{"compound": "Rb2Cu2USe4", "space_group": "C2/m, #12", "method": "r2SCAN+rVV10", "m_e* [m_e]": 10.00}
{"compound": "ZnTeO4", "space_group": "Pnc2", "method": "r²SCAN", "m_e* [m_e]": 0.29}
{"compound": "Ba4As2O", "space_group": "I4mm, #107", "method": "r2SCAN+rVV10", "m_e* [m_e]": 0.30}
{"compound": "RbAcCr2O8", "space_group": "P-3m1, #164", "method": "r²SCAN", "m_e* [m_e]": 3.30}
{"compound": "Ag2ZrTe3", "space_group": "C2/m, #12", "method": "r2SCAN+rVV10", "m_e* [m_e]": 1.00}
{"compound": "C10H14B2Cl4N2O4Pd", "space_group": "P-1, #2", "method": "r2SCAN+rVV10", "m_e* [m_e]": 1.60}
{"compound": "CsTm2Cu3Se5", "space_group": "Cmcm", "method": "r²SCAN", "m_e* [m_e]": 0.56}
{"compound": "Li2CeNpS4", "space_group": "P2/m", "method": "r²SCAN", "m_e* [m_e]": 0.75}